Formula & System & Theory & Remark & ¹¹⁵In quadrupole coupling C_Q (eQV_zz/h) [MHz] \\
\hline
a-InGaZnO4 & In atom (bonded to 6 O; 3.03 Å from the defect) at interstitial H (charge +1; as a hydroxyl; nearest metals In at 2.4 Å, In at 2.6 Å, Ga at 2.9 Å, In at 3.0 Å and Ga at 3.1 Å) & HSE06 on r²SCAN geometries & such values missed their lab check, which had only other elements; a learned potential made the glass & 96 \\